1. Rb2NaIrCl6 (I4/m): HSE06 hybrid DFT (remark: doubtful) effective mass of electrons 0.70 mₑ
2. GeC (P-6m2): LAK electronic density of states near the Fermi level (within about 0.2 eV) 0.329 states/eV per atom, average Fermi velocity 10.45 10⁵ m/s, energy per atom referenced to the R3m structure 1419 meV atom⁻¹